Computed values

Task: estimate the PBE result for hcp Al (space group P63/mmc).
Answer: lowest Γ-point phonon frequency excluding acoustic modes (imaginary reported as negative) 134.7 cm-1

Q: What does PBEsol give for Na6SbBi (space group P-6m2)?
A: The lowest Γ-point phonon frequency excluding acoustic modes (imaginary reported as negative) is 39.31 cm-1.

Task: estimate the SevenNet-l3i5+D3(BJ) (machine-learned potential) result for HfO8Zr3 (space group Immm, #71).
Answer: lowest Γ-point phonon frequency excluding acoustic modes (imaginary reported as negative) 69.71 cm-1

Q: What does MACE-MPA-0 (machine-learned potential) give for CHfNW (space group R3m, #160)?
A: The lowest Γ-point phonon frequency excluding acoustic modes (imaginary reported as negative) is 53.50 cm-1.

Q: What does PBEsol give for Ge7Si (space group P3m1, #156) (uniaxial [11-20] strain of -2.25%)?
A: The lowest Γ-point phonon frequency excluding acoustic modes (imaginary reported as negative) is 47.18 cm-1.

Task: estimate the PBE result for AlZrCN (space group P4/mmm) (+0.75% biaxial strain in the (001) plane).
Answer: lowest Γ-point phonon frequency excluding acoustic modes (imaginary reported as negative) 76.53 cm-1

Q: What does MACE-MPA-0 (machine-learned potential) give for a two-dimensional structure of GaSbSeTe2?
A: The lowest Γ-point phonon frequency excluding acoustic modes (imaginary reported as negative) is -36.04 cm-1.

Task: estimate the PET-MAD-S 1.6 (machine-learned potential) result for Rb2WF4Cl2 (space group P4/mmm) (remark: doubtful: it relaxed to a cell whose proportions differ from the given one's by over 8%).
Answer: lowest Γ-point phonon frequency excluding acoustic modes (imaginary reported as negative) 37.54 cm-1